DFT results

We ran PBE on NbSiC2 [R3m] and found that its DOS near E_F (about ±0.2 eV) is 0.469 states/eV per atom and its ⟨v_F⟩ is 3.317 10⁵ m/s.
When orthorhombic NbWSi4 [Cmmm] is calculated with PBE, the DOS near E_F (about ±0.2 eV) is 0.259 states/eV per atom.
We ran optB86b-vdW on a film, in (001) orientation, of AgCu (about 9 Å thick, with Ni for the outermost Ag) (remark: doubtful: the average over energy may be far from the value at the Fermi level itself, and can even change the other way) and found that its DOS near E_F (about ±0.2 eV) is 0.877 states/eV per atom.
When a film, in (10-10) orientation, of ScCuSi (about 11 Å thick (on the ordered crystal's own axes)) is calculated with PBEsol, the DOS near E_F (about ±0.2 eV) is 0.318 states/eV per atom.
We ran PBE on Ta2W [P4/mmm] and found that its DOS near E_F (about ±0.2 eV) is 0.925 states/eV per atom.
When marcasite-type CuSe2(100) surface (10.0 Å film) is calculated with PBEsol, the DOS near E_F (about ±0.2 eV) is 0.565 states/eV per atom.
When hcp Ag(10-10) surface [P63/mmc] (12.3 Å film) is calculated with PBEsol, the DOS near E_F (about ±0.2 eV) is 0.289 states/eV per atom.
We ran revPBE on α-Hf(10-10) surface (13.7 Å film) and found that its DOS near E_F (about ±0.2 eV) is 1.163 states/eV per atom.
When the (110) surface of Ti2ReRu [Fm-3m] (6.6 Å film) is calculated with PBE, the DOS near E_F (about ±0.2 eV) is 1.195 states/eV per atom.
We ran PBEsol on monoclinic Y5Ru2(001) surface [C2/c] (3.6 Å film) and found that its DOS near E_F (about ±0.2 eV) is 0.873 states/eV per atom.
When δ-WN(11-20) surface [P-6m2] (7.2 Å film) is calculated with LDA, the DOS near E_F (about ±0.2 eV) is 0.629 states/eV per atom.
We ran PBEsol on the (10-10) surface of SiC [P63/mmc] (7.4 Å film) and found that its DOS near E_F (about ±0.2 eV) is 0.424 states/eV per atom.